Calculated properties

formula, space group, case, method, remark, defect formation energy [eV]
Zn₈S₄Se₃Te, Pmm2, "neutral vacancy on the Se sublattice (V_Se) (site 1 of 2), relative to the pure elements, supercell of 32 atoms", OFR2, doubtful: it includes the strain energy of another functional's geometry, 3.6
Pd5HgP, P4/mmm, "neutral Hg vacancy, 28-atom cell, from the pure elements", optB88-vdW, doubtful: it includes the strain energy of another functional's geometry, 1.8
Al₃NP₂, P6₃mc, "neutral Al antisite on the P site (Al_P) (site 1 of 2), relative to the pure elements, supercell of 48 atoms", AM05, doubtful: it includes the strain energy of another functional's geometry, 3.7
ZrMnZn₄, F4̄3m, "neutral Mn antisite on the Zn site (Mn_Zn), relative to the pure elements, supercell of 24 atoms", PET-OMat-S (machine-learned potential), -, 0.2
HfSn3O8, Cm, "neutral O interstitial, 36-atom cell, from the pure elements", hybrid DFT (HSE06), -, 1.6
Li₂MgGeTe₄, I4̄, "neutral vacancy on the Li sublattice (V_Li) (site 2 of 2), relative to the pure elements, supercell of 32 atoms", DFT (PBEsol), -, 2.5
MnFe₁₄Ga, Cmmm, "neutral vacancy on the Fe sublattice (V_Fe) (site 3 of 6), relative to the pure elements, supercell of 32 atoms", DFT (PBEsol), -, 1.6
Mg₂IrCu₃, R3̄m, "neutral vacancy on the Cu sublattice (V_Cu), relative to the pure elements, supercell of 24 atoms", DFT (r2SCAN), -, 1.2
Ba₂TiNbO₆, Fm3̄m, "neutral H interstitial (Hᵢ), relative to the pure elements, supercell of 30 atoms", hybrid DFT (HSE06), doubtful: it includes the strain energy of another functional's geometry, 2.0
Ca₆GeO₈, Fm3̄m, "neutral O interstitial (Oᵢ), relative to the pure elements, supercell of 30 atoms", hybrid DFT (HSE06), doubtful: it includes the strain energy of another functional's geometry, 0.6
Ti₂FeIr, Fm3̄m, "neutral vacancy on the Ir sublattice (V_Ir), relative to the pure elements, supercell of 32 atoms", BEEF-vdW, doubtful: it includes the strain energy of another functional's geometry, 2.8
AgCuBiO4, Imma, "neutral Bi-on-Cu antisite, 28-atom cell, from the pure elements", GAM, doubtful: it includes the strain energy of another functional's geometry, 0.1